formula & space group & theory & result \\
\hline
ZrW14Mo & Cmmm & DFT (r2SCAN) & unscreened free-carrier plasma energy ħω_p 6.61 eV; lowest of the three principal unscreened plasma energies 6.48 eV; position of the lowest plasmon resonance 15.64 eV; −ε$_1$/ε$_2$ at 633 nm 0.02; fraction of incident sunlight absorbed by an opaque specimen 37 %; luminous transmittance T$_{lum}$ for a 10 nm thin film 18 % \\
Ga$_6$NiLa & #123 & DFT (r2SCAN) & unscreened free-carrier plasma energy ħω_p 4.89 eV; lowest of the three principal unscreened plasma energies 3.63 eV; position of the lowest plasmon resonance 14.35 eV; fraction of incident sunlight absorbed by an opaque specimen 38 %; luminous transmittance T$_{lum}$ for a 10 nm thin film 18 %; spectral width of the indefinite-permittivity range 0.00 eV \\
Al$_3$Ca & #59 & DFT (r2SCAN) & unscreened free-carrier plasma energy ħω_p 4.89 eV; lowest of the three principal unscreened plasma energies 2.71 eV; position of the lowest plasmon resonance 13.29 eV; −ε$_1$/ε$_2$ at 633 nm 0.24; fraction of incident sunlight absorbed by an opaque specimen 33 %; luminous transmittance T$_{lum}$ for a 10 nm thin film 15 % \\
MnFeCoGe & F-43m & DFT (r2SCAN) & unscreened free-carrier plasma energy ħω_p 2.07 eV; position of the lowest plasmon resonance 19.91 eV; fraction of incident sunlight absorbed by an opaque specimen 48 %; luminous transmittance T$_{lum}$ for a 10 nm thin film 23 %; ⟨ε$_2$^inter⟩ (800–2500 nm) 29 \\
VY$_2$B$_6$ & #191 & DFT (r2SCAN) & unscreened free-carrier plasma energy ħω_p 3.22 eV; lowest of the three principal unscreened plasma energies 2.99 eV; position of the lowest plasmon resonance 19.25 eV; fraction of incident sunlight absorbed by an opaque specimen 54 %; luminous transmittance T$_{lum}$ for a 10 nm thin film 31 %; spectral width of the indefinite-permittivity range 0.00 eV \\
SnTi$_4$C$_2$Te & #187 & DFT (r2SCAN) & unscreened free-carrier plasma energy ħω_p 3.62 eV; lowest of the three principal unscreened plasma energies 2.05 eV; position of the lowest plasmon resonance 16.78 eV; fraction of incident sunlight absorbed by an opaque specimen 46 %; luminous transmittance T$_{lum}$ for a 10 nm thin film 29 %; spectral width of the indefinite-permittivity range 0.00 eV \\
InAuAgMg & #216 & DFT (r2SCAN) & unscreened free-carrier plasma energy ħω_p 7.73 eV; position of the lowest plasmon resonance 10.83 eV; −ε$_1$/ε$_2$ at 633 nm 0.39; fraction of incident sunlight absorbed by an opaque specimen 26 %; luminous transmittance T$_{lum}$ for a 10 nm thin film 13 %; ⟨ε$_2$^inter⟩ (800–2500 nm) 19 \\
CoRhSi & P4/nmm & DFT (r2SCAN) & unscreened free-carrier plasma energy ħω_p 2.21 eV; position of the lowest plasmon resonance 20.94 eV; fraction of incident sunlight absorbed by an opaque specimen 48 %; luminous transmittance T$_{lum}$ for a 10 nm thin film 26 %; ⟨ε$_2$^inter⟩ (800–2500 nm) 35 \\
NiTaAs$_2$ & #62 & DFT (r2SCAN) & unscreened free-carrier plasma energy ħω_p 2.77 eV; lowest of the three principal unscreened plasma energies 2.27 eV; position of the lowest plasmon resonance 20.92 eV; fraction of incident sunlight absorbed by an opaque specimen 47 %; luminous transmittance T$_{lum}$ for a 10 nm thin film 27 %; spectral width of the indefinite-permittivity range 0.00 eV \\
La3Ni7Ga4 & C2/m & DFT (r2SCAN) & unscreened free-carrier plasma energy ħω_p 3.17 eV; lowest of the three principal unscreened plasma energies 2.30 eV; position of the lowest plasmon resonance 13.65 eV; −ε$_1$/ε$_2$ at 633 nm 0.17; fraction of incident sunlight absorbed by an opaque specimen 40 %; luminous transmittance T$_{lum}$ for a 10 nm thin film 24 % \\
Bi$_4$Mg$_2$ScBa$_2$ & #12 & r2SCAN+rVV10 & unscreened free-carrier plasma energy ħω_p 2.30 eV; lowest of the three principal unscreened plasma energies 0.88 eV; position of the lowest plasmon resonance 10.70 eV; fraction of incident sunlight absorbed by an opaque specimen 59 %; luminous transmittance T$_{lum}$ for a 10 nm thin film 33 %; spectral width of the indefinite-permittivity range 0.45 eV \\
ZnScY$_2$ & #44 & DFT (r2SCAN) & unscreened free-carrier plasma energy ħω_p 2.39 eV; lowest of the three principal unscreened plasma energies 1.67 eV; position of the lowest plasmon resonance 12.61 eV; fraction of incident sunlight absorbed by an opaque specimen 44 %; luminous transmittance T$_{lum}$ for a 10 nm thin film 28 %; spectral width of the indefinite-permittivity range 0.00 eV \\
Ga$_3$AgCu$_4$Ca$_2$ & #115 & DFT (r2SCAN) & unscreened free-carrier plasma energy ħω_p 5.89 eV; lowest of the three principal unscreened plasma energies 4.94 eV; position of the lowest plasmon resonance 12.00 eV; −ε$_1$/ε$_2$ at 633 nm 1.6; fraction of incident sunlight absorbed by an opaque specimen 24 %; luminous transmittance T$_{lum}$ for a 10 nm thin film 38 % \\
ZnRh$_3$Mg$_3$ & #65 & DFT (r2SCAN) & unscreened free-carrier plasma energy ħω_p 4.95 eV; lowest of the three principal unscreened plasma energies 4.70 eV; position of the lowest plasmon resonance 12.25 eV; −ε$_1$/ε$_2$ at 633 nm 0.22; fraction of incident sunlight absorbed by an opaque specimen 41 %; luminous transmittance T$_{lum}$ for a 10 nm thin film 32 % \\
Ti$_4$Zn$_3$LaO$_{12}$ & #204 & r2SCAN+U & unscreened free-carrier plasma energy ħω_p 1.54 eV; position of the lowest plasmon resonance 0.96 eV; photon-energy span of the clear window above the plasmon 0.00 eV; fraction of incident sunlight absorbed by an opaque specimen 83 %; luminous transmittance T$_{lum}$ for a 10 nm thin film 93 %; ⟨ε$_2$^inter⟩ (800–2500 nm) 2.4 \\
V$_3$C & #63 & DFT (r2SCAN) & unscreened free-carrier plasma energy ħω_p 3.97 eV; lowest of the three principal unscreened plasma energies 3.82 eV; position of the lowest plasmon resonance 14.01 eV; fraction of incident sunlight absorbed by an opaque specimen 42 %; luminous transmittance T$_{lum}$ for a 10 nm thin film 16 %; spectral width of the indefinite-permittivity range 0.00 eV \\